DFT results

Q: What does GGA-PBEsol give for GeWF6 (R-3, no. 148)?
A: The elastic constant C33 is 37.23 GPa, the elastic constant C44 is 21.34 GPa, the Poisson's ratio (Hill average) is 0.201, the longitudinal speed of sound in a polycrystal is 2.177 km/s, the transverse speed of sound in a polycrystal is 1.332 km/s and the elastic Debye temperature is 175.5 K.

Task: estimate the PBEsol+DMFT result for the calcium cobalt arsenide CaCo2As2 (I4/mmm, no. 139) (fixed YCo2As2 cell).
Answer: largest lasting moment of a d shell in the paramagnet 0.382 μB, largest instantaneous moment of a d shell 1.397 μB and mass enhancement of the quasiparticles 1.686

Task: estimate the HSE result for zinc(II) sulfide (P3m1, no. 156) (-1.6% isotropic strain within the (11-20) plane).
Answer: computed smallest direct gap 3.439 eV and hole mass (harmonic mean over directions) 0.434 m_e
In experiments on unstrained ZnS (cubic, F-43m), the band gap is 3.68 eV (298 K). In experiments on unstrained ZnS (phase not stated), the hole mass is 0.57 m_e (average weighted mass).

Q: What does optB86b-vdW give for the iron palladium platinum telluride Fe2PdPtTe8 (C2/m, no. 12) (+2% isotropic strain within the (001) plane)?
A: The density of states within about 0.4 eV of the Fermi level is 0.736 states/eV per atom, the spin polarisation near the Fermi level is -35.38 % and the largest spin moment on one atom is 0.829 μB.

Task: estimate the DD-r²SCANH result for RhSi4O10 (P4/ncc, no. 130).
Answer: computed band gap 4.4 eV

Task: estimate the GGA-PBEsol result for the Ag-Pd-Sn compound Ag5Pd5Sn2 (Pmm2, no. 25) (Pmm2-type order, 58% pairs of dissimilar atoms).
Answer: density of states within about 0.4 eV of the Fermi level 0.356 states/eV per atom and energy relative to the Pmmm order with 67% unlike pairs 0.011 meV/atom

Task: estimate the MS-PBEl result for MoCl3 (Pm-3m) (at 0.5 GPa).
Answer: computed band gap 0.0 eV

Q: What does GGA-PBEsol give for the lanthanum iron aluminum oxide La2FeAlO6 (C2/m, no. 12)?
A: The formation energy is -2.9 eV per atom.

Task: estimate the r²SCAN result for double perovskite Ba2ScNbO6.
Answer: computed band gap 3.2 eV

Task: estimate the r²SCAN result for the rubidium lithium mercury telluride RbLiHgTe2 (I-4m2, no. 119) (fixed CsLiHgTe2 cell).
Answer: bulk modulus 15 GPa

Q: What does GGA-PBEsol give for FeCu2Pt2Pd4 (Imm2)?
A: The computed band gap is 0.0 eV.

Q: What does GW (G0W0 from PBEsol) give for Li2PdAl (F-43m)?
A: The density of states within about 0.2 eV of the Fermi level is 0.366 states/eV per atom and the mean Fermi velocity is 8.472 10⁵ m/s.

Q: What does MS0 give for the Ti-Mn-Au compound Ti4MnAu3 (P4/mmm, no. 123)?
A: The density of states within about 0.2 eV of the Fermi level is 0.652 states/eV per atom, the spin polarisation near the Fermi level is -0.27 % and the largest spin moment on one atom is 0.714 μB.

Q: What does SOGGA give for the Ir-Au compound IrAu3 (Pm-3m, no. 221)?
A: The density of states within about 0.2 eV of the Fermi level is 0.740 states/eV per atom and the mean Fermi velocity is 3.792 10⁵ m/s.

Task: estimate the DFT-LDA result for PbRuO3 (P21/m) (at 6 GPa) (remark: doubtful).
Answer: electron effective mass 0.93 electron masses

Q: What does GGA-PBEsol give for the Nb-Ir compound NbIr (P4/mmm, no. 123) (+2% strain along the [001] axis, no transverse cell relaxation) (remark: doubtful: two programs disagree under PBEsol)?
A: The refractive index at 589 nm is 4.107.

Task: estimate the GGA-PBEsol result for Ca2AuO2I (R-3m, no. 166) (+1.5% isotropic strain within the (10-10) plane).
Answer: onset of strong absorption (10 per μm) 3.125 eV, reflectance at 589 nm 17.84 %, refractive index at 589 nm 2.462, extinction coefficient at 589 nm 0.000, refractive index at 193 nm 2.257 and extinction coefficient at 193 nm 1.542

Q: What does GGA-PBEsol give for Pu2SOBr2 (P-4m2)?
A: The density is 8.466 g/cm³, the mean distance to the nearest neighbour is 2.790 Å, the lattice constant a is 4.557 Å, the lattice constant c is 6.575 Å and the mean distance from the Br site to its first shell of neighbours is 2.996 Å.

Task: estimate the HISS result for the Ta-W-Mo compound Ta2WMo6 (C2/m, no. 12) (+2% uniaxial strain parallel to [001]).
Answer: volume 16 Å³ per atom

Task: estimate the DFT-LDA result for cobalt(III) oxyfluoride (P41212, no. 92) (parallel spins).
Answer: magnetic moment 0.3 μB per atom

Task: estimate the GW (G0W0 from PBEsol) result for Cs2CdGeTe4 (I-42m, no. 121).
Answer: computed smallest direct gap 2.240 eV

Q: What does GGA-PBEsol give for Ti6Cr7 (R-3m)?
A: The density of states within about 0.4 eV of the Fermi level is 1.063 states/eV per atom.

Q: What does GGA-PBEsol give for the La-Pt-Cu-In compound La3Pt2CuIn3 (P-62m, no. 189) (under +1.5% shear between [0001] and [1-100])?
A: The density of states within about 0.2 eV of the Fermi level is 0.618 states/eV per atom, the energy relative to the unstrained cell is 0.814 meV/atom and the shear stress is 0.760 GPa.

Q: What does GGA-PBEsol give for Rb3K2LiAs2 (R-3m)?
A: The shear modulus (Hill average) is 7.28 GPa, the Young's modulus (Hill average) is 18.75 GPa, the elastic constant C11 is 30.52 GPa, the elastic constant C12 is 11.63 GPa and the elastic constant C13 is 3.46 GPa.

Task: estimate the optPBE-vdW result for BaTiRuO6 (P-31m) (remark: doubtful: it includes the strain energy of another functional's geometry).
Answer: energy relative to the P312 order 56.95 meV/atom

Task: estimate the HSE result for the Cd-Rh-Al compound Cd2RhAl3 (R-3m, no. 166) (10 GPa).
Answer: density of states within about 0.2 eV of the Fermi level 0.224 states/eV per atom, shear modulus (Hill average) 66.68 GPa, Young's modulus (Hill average) 173.6 GPa, elastic constant C11 214.5 GPa, elastic constant C12 86.78 GPa and elastic constant C13 109.6 GPa

Q: What does PET-OMat-S+D3(BJ) (machine-learned potential) give for C18H12N2O2 (C2)?
A: The lowest optical phonon at the zone centre (negative if imaginary) is 62.45 cm⁻¹.

Task: estimate the MACE-MPA-0 (machine-learned potential) result for PdPt2NiGe2 (P3m1) (+1.5% uniaxial strain along [1-100]).
Answer: volume 15 Å³ per atom

Q: What does EAM (force field) give for Ag2Cu3 (I4/mmm)?
A: The lowest optical phonon at the zone centre (negative if imaginary) is 81.39 cm⁻¹.

Task: estimate the LAK result for Ge2ZnO3 (P21/m, no. 11) (fixed Sn2ZnO3 cell).
Answer: electron effective mass 0.87 electron masses

Q: What does MACE-MPA-0 (machine-learned potential) give for the Hf-V-Fe compound Hf2V3Fe (R-3m, no. 166)?
A: The shear modulus (Hill average) is 56.99 GPa, the Young's modulus (Hill average) is 153.1 GPa, the elastic constant C11 is 220.4 GPa, the elastic constant C12 is 118.3 GPa, the elastic constant C13 is 134.4 GPa and the elastic constant C33 is 265.1 GPa.

Task: estimate the GGA-PBEsol result for Sr4Al5Cd (Amm2).
Answer: volume 28 Å³ per atom